Co(0001) (clean surface), surface Co atom (bonded to 9 Co, and to Cl of the adsorbate; 0.1 Å above the adsorbate-free surface's top heavy atom; one of 4 alike) beside intact adsorbed ZrCl4, coverage 1.19 per nm²
functional: PBEsol ΔSCF on r2SCAN+rVV10 geometries
remark: its lab check passed, but had no case like this; its calibration, in a metal, may not carry over; about the mean of a spin-split line
Co 2p3/2 core-level binding energy relative to E_F (calibrated against one experimental peak): 778.14 eV